Simulation summary

Within r2SCAN+rVV10, the etch step *MoF + *F → MoF2(g) (the Mo is an adatom, and takes F from the terrace) on Mo(110) with 0.9×10¹⁴ F/cm² on its terrace (1.12 nm² cell) (remark: not checked against measurements; the open-shell product is less sure) is found to have a reaction energy (to the separated products) of 4.93 eV, a desorption energy of the gaseous product of 4.51 eV and a desorption energy of the gaseous product (from its lowest adsorbed form found) of 5.20 eV. Within optB88-vdW//rev-vdW-DF2, CH2_ad → CH_ad + H_ad on RhSi(011) (MnP-type, Si-terminated, axes b < a < c) (remark: not checked against measurements) is found to have a reaction energy (each species adsorbed separately) of 0.81 eV.